Calculated properties

Within MACE-MPA-0 (machine-learned potential), a neutral Nb-site vacancy (V(Nb)) in NbWTe4 in P-6m2 (24-atom supercell, elemental reference states) (remark: doubtful: it includes the strain energy of another functional's geometry) is found to have a ΔEf of 2.65 eV.
A neutral Sb-site vacancy (V(Sb)) in ThSbTe in P4/nmm (24-atom supercell, elemental reference states) was studied in PET-OMat-S (machine-learned potential), where its ΔEf equals 1.39 eV.
Within r2SCAN+rVV10+SOC, a neutral Pb-site vacancy (V(Pb)) in PbSiGe2 in Pmn21 (32-atom supercell, elemental reference states) (remark: doubtful: it includes the strain energy of another functional's geometry) is found to have a ΔEf of 1.94 eV.
Within GGA-PBEsol, a neutral native Pb interstitial (Pb(i)) in PbCdSnTe3 in P3m1 (24-atom supercell, elemental reference states) (remark: doubtful) is found to have a ΔEf of 1.45 eV.
A neutral Te-site vacancy (V(Te)) in ordered GeS0.5Te0.5 in Pm (32-atom supercell, elemental reference states) was studied in LDA, where its ΔEf equals 1.66 eV.
A neutral Ti-site vacancy (V(Ti)) in ordered Hf0.5Ti0.5Si2 in F222 (36-atom supercell, elemental reference states) was studied in SevenNet-l3i5 (machine-learned potential), where its ΔEf equals 3.56 eV.
Neutral interstitial Li (Li(i)) in ScInSi2O7 in C2 (33-atom supercell, elemental reference states) was studied in GGA-PBE, where its ΔEf equals 0.03 eV.
A neutral S interstitial in 2H-MoS2 in P63/mmc (24-atom cell, Mo-rich) was studied in PET-OMat-S+D3(BJ) (machine-learned potential) (remark: doubtful: the cells may differ in a second way, such as a distortion that only some of them made, so their differences needn't come from the stated change), where its ΔEf equals 3.95 eV.
Within SevenNet-0+D3(BJ) (machine-learned potential), a neutral As-on-Al antisite (As(Al)) in AlAs (As-rich limit, 32-atom supercell) is found to have a ΔEf of 0.76 eV.
A neutral Hg-site vacancy (V(Hg)) in MgHg2N2 in P-3m1 (35-atom supercell, elemental reference states) was studied in GGA-PBE, where its ΔEf equals 0.58 eV.
A neutral Se-on-Bi antisite (Se(Bi)) (next to 3 Bi and 3 Se) in laitakarite (Bi4Se3) (Se-rich limit, 28-atom supercell) was studied in r2SCAN+D3(BJ) (remark: doubtful: it includes the strain energy of another functional's geometry), where its ΔEf equals -1.02 eV.
Within PBE+D3, a neutral Ge-site vacancy (V(Ge)) (site 2 of 2) in ordered Ge1.5Si1.5N4 in C2 (28-atom supercell, elemental reference states) (remark: doubtful: it includes the strain energy of another functional's geometry) is found to have a ΔEf of 7.38 eV.
Within GGA-PBEsol, neutral interstitial O (O(i)) in rutile ZnF2 (Zn-rich limit, 24-atom supercell) is found to have a ΔEf of 2.84 eV.
Within PET-OMat-S (machine-learned potential), a neutral Ir-site vacancy (V(Ir)) in Cu3Au-type TaIr3 (Ir-rich limit, 32-atom supercell) is found to have a ΔEf of 3.13 eV.
A neutral Hf vacancy in HfO2 in P42/nmc (under +2.25% of biaxial strain in the (001) plane, 24-atom cell, Hf-rich) was studied in SevenNet-0 (machine-learned potential), where its ΔEf equals 15.48 eV.
Within PET-OMat-S+D3(BJ) (machine-learned potential), a neutral Mg vacancy in MgAlInTiN4 in P3m1 (32-atom cell, from the pure elements) is found to have a ΔEf of 5.28 eV.
Within PBEsol+D3(BJ), a neutral Si-site vacancy (V(Si)) (site 2 of 2) in ordered Sn0.25Si0.75O2 in Cmmm (24-atom supercell, elemental reference states) (remark: doubtful) is found to have a ΔEf of 13.53 eV.
Within GGA-PBEsol, a neutral Nb vacancy in TiNbCo4 in F-43m (24-atom cell, from the pure elements) is found to have a ΔEf of 2.69 eV.
A neutral Si-site vacancy (V(Si)) (next to 1 Si and 3 Sn) in ordered Sn0.25Si0.75 in P-6m2 (Si-rich limit, 32-atom supercell) was studied in PET-OMat-S (machine-learned potential), where its ΔEf equals 1.23 eV.
A neutral Ti-site vacancy (V(Ti)) (site 1 of 3) in Ti3NbCN3 in R3m (32-atom supercell, elemental reference states) was studied in r²SCAN (remark: doubtful: it includes the strain energy of another functional's geometry), where its ΔEf equals 3.30 eV.
A neutral O-site vacancy (V(O)) (site 2 of 3) in ordered Ge0.25Si0.75O2 in Cmmm (24-atom supercell, elemental reference states) was studied in revPBE (remark: doubtful: it includes the strain energy of another functional's geometry), where its ΔEf equals 4.55 eV.
Within MACE-MPA-0 (machine-learned potential), a neutral C-site vacancy (V(C)) in calcite (CaCO3) (40-atom supercell, elemental reference states) is found to have a ΔEf of 9.32 eV.
A neutral Hf-site vacancy (V(Hf)) (site 2 of 2) in ordered Hf0.75Ti0.25O2 in C222 (36-atom supercell, elemental reference states) was studied in GGA-PBE, where its ΔEf equals 16.71 eV.
A neutral Au-site vacancy (V(Au)) in PtAu in P4/mmm (Pt-rich limit, 32-atom supercell) was studied in GGA-PBE (remark: doubtful: it includes the strain energy of another functional's geometry), where its ΔEf equals 0.72 eV.
A neutral Se-on-Mg antisite (Se(Mg)) in ordered Mg0.5Cd0.5Se in R3m (28-atom supercell, elemental reference states) was studied in GGA-PBE, where its ΔEf equals 3.96 eV.
Within GGA-PBEsol, a neutral P-site vacancy (V(P)) in marcasite RuP2 (P-rich limit, 24-atom supercell) is found to have a ΔEf of 3.78 eV.
Within PBE+D3, a neutral O-site vacancy (V(O)) (site 1 of 3) in ordered Sn0.75Ge0.25O2 in Immm (24-atom supercell, elemental reference states) (remark: doubtful: it includes the strain energy of another functional's geometry) is found to have a ΔEf of 3.58 eV.
Within PET-OMat-S (machine-learned potential), a neutral Se-on-Zn antisite in MgZnSe2 in P3m1 (under -0.8% of biaxial strain in the (0001) plane, 36-atom cell, from the pure elements) is found to have a ΔEf of 2.91 eV.
Neutral interstitial B (B(i)) in ordered Zr0.25Ti0.75Si in Pm (32-atom supercell, elemental reference states) was studied in GGA-PBE, where its ΔEf equals 1.04 eV.
Within rev-vdW-DF2, a neutral Hf-site vacancy (V(Hf)) in HfZr2CN2 in P3m1 (24-atom supercell, elemental reference states) (remark: doubtful: it includes the strain energy of another functional's geometry) is found to have a ΔEf of 5.79 eV.
Within GGA-PBEsol, a neutral Zr-on-Ti antisite (Zr(Ti)) in ordered Zr0.5Ti0.5Si2 in Amm2 (30-atom supercell, elemental reference states) is found to have a ΔEf of -0.09 eV.
A neutral Hf-site vacancy (V(Hf)) (next to 6 Se) in HfSeTe in P3m1 (36-atom supercell, elemental reference states) was studied in PET-OMAD-S (machine-learned potential) (remark: doubtful: it includes the strain energy of another functional's geometry), where its ΔEf equals 6.55 eV.